HSE06 run on cubic ScIr2Ga [Fm-3m], +2% (110) biaxial strain finished: N(E) within ~0.2 eV of EF = 0.074 states/eV per atom, E_strain = 14.42 meV/atom, mean in-plane stress σ∥ (positive = tensile) = 7.476 GPa
SOGGA11 run on orthorhombic SrAgZn2Ga [Imm2] finished: N(E) within ~0.2 eV of EF = 0.510 states/eV per atom
rVV10 run on trigonal SnPbGe2Te6 [P312], -0.5% (0001) biaxial strain finished: N(E) within ~0.2 eV of EF = 0.465 states/eV per atom, E_strain = 0.282 meV/atom, mean in-plane stress σ∥ (positive = tensile) = -0.296 GPa
TM run on cubic VRuIrGa [F-43m] finished: N(E) within ~0.2 eV of EF = 0.763 states/eV per atom, avg. Fermi velocity vF = 1.652 10⁵ m/s, electron spin polarization in an energy window around EF = 91.99 %, max. atomic spin moment ms = 0.954 μ_B
GFN1-xTB (tight binding) run on orthorhombic CSi7 [Amm2] finished: N(E) within ~0.2 eV of EF = 0.145 states/eV per atom
WC run on MoPt2-type VPt2, -2.25% (010) biaxial strain finished: N(E) within ~0.2 eV of EF = 0.652 states/eV per atom, avg. Fermi velocity vF = 4.981 10⁵ m/s
LDA (VWN) run on tetragonal PtLi2Cu4 [I4/mmm], cell parameters taken from PtAu2Cu4 finished: N(E) within ~0.2 eV of EF = 0.321 states/eV per atom
LAK run on tetragonal BaMgAl3 [I-4m2] finished: N(E) within ~0.2 eV of EF = 0.331 states/eV per atom
LAK run on tetragonal SrNi2P2 [I4/mmm] finished: N(E) within ~0.2 eV of EF = 0.593 states/eV per atom
r2SCAN run on orthorhombic LaZr3 [Pmm2] finished: N(E) within ~0.2 eV of EF = 1.170 states/eV per atom, avg. Fermi velocity vF = 2.818 10⁵ m/s, orientationally averaged unscreened plasma frequency = 3.473 eV, orientation-averaged ρλ product = 14.31 10⁻¹⁶ Ω m²
optB88-vdW run on tetragonal ScTi2InC [P4/mmm] finished: N(E) within ~0.2 eV of EF = 0.711 states/eV per atom
WC run on tetragonal TiMo7 [P4/mmm], -1% (001) biaxial strain finished: N(E) within ~0.2 eV of EF = 0.507 states/eV per atom